{"formula": "(110)-oriented MgNiN surface", "sg": "P4/mmm", "case": "11.0 Å thick film", "xc": "DFT-PBEsol", "total magnetic moment per atom [μB/atom]": 0.03}
{"formula": "MoIr", "sg": "P4/mmm", "xc": "r2SCAN+D3(BJ)-ATM", "density of electronic states g(E) within roughly 0.2 eV on either side of the Fermi level [states/eV per atom]": 0.469, "mean magnitude of the group velocity on the Fermi surface [10⁵ m/s]": 7.785}
{"formula": "Mg7Sc7P2Se12", "sg": "P1", "case": "widely separated impurity pair", "xc": "DFT (LDA)", "density of electronic states g(E) within roughly 0.4 eV on either side of the Fermi level [states/eV per atom]": 0.498}
{"formula": "Co3Cu", "sg": "P4/mmm", "case": "V_{Cu}^0 defect, 32-atom supercell", "xc": "DFT-PBEsol", "mean radial shift ⟨Δr⟩ of the defect's first neighbours (negative if inward) [Å]": -0.033, "largest displacement of a host atom [Å]": 0.058}
{"formula": "rock salt lanthanum antimonide", "sg": "Fm-3m", "case": "V_{Sb}^0 defect, 32-atom cell, Sb-rich growth conditions", "xc": "DFT-HSE06", "remark": "doubtful: it includes the strain energy of another functional's geometry", "formation energy E_f [eV]": 3.40}
{"formula": "CrRuIrGa", "case": "(110) film, about 10 Å thick", "xc": "optB88-vdW", "remark": "not the ground state", "total magnetic moment per atom [μB/atom]": 0.49}
{"formula": "(110)-oriented Rh8Pt surface", "sg": "I4/mmm", "case": "11.4 Å thick film", "xc": "HSE12s", "remark": "doubtful: it includes the strain energy of another functional's geometry", "surface energy [J/m²]": 2.79}
{"formula": "(010)-oriented Mg5VRh6 surface", "sg": "Cmmm", "case": "19.4 Å thick film", "xc": "rev-vdW-DF2", "density of electronic states g(E) within roughly 0.2 eV on either side of the Fermi level [states/eV per atom]": 0.463}